DFT results

VO2 (Fm-3m); LDA+U; N(E_F) 0.550 states/eV per atom; average Fermi velocity 1.568 10⁵ m/s; spin polarization P close to the Fermi level 99.96 %; largest single-site spin moment (m_max) 1.220 μ_B
fcc Cu; DFT-PBE; N(E_F) 0.307 states/eV per atom; average Fermi velocity 10.91 10⁵ m/s; Hill shear modulus 50.21 GPa; VRH-averaged elastic modulus E 134.3 GPa; single-crystal elastic constant C11 172.8 GPa; single-crystal elastic constant C12 120.6 GPa [measured: shear modulus = 48.3 GPa (293 K, 99.9% purity), Young's modulus = 130 GPa (soft), C11 = 168.4 GPa (cubic, single crystal, 298 K), C12 = 122.1 GPa (single crystal, 298 K)]
NbCo2 (P-3m1, No. 164); DFT-PBEsol; N(E_F) 1.113 states/eV per atom; average Fermi velocity 3.048 10⁵ m/s; spin polarization P close to the Fermi level -48.87 %; largest single-site spin moment (m_max) 1.469 μ_B
ordered Zr0.5Ti0.5Si (Pmc2_1, No. 26); rev-vdW-DF2 (remark: doubtful); N(E_F) 0.281 states/eV per atom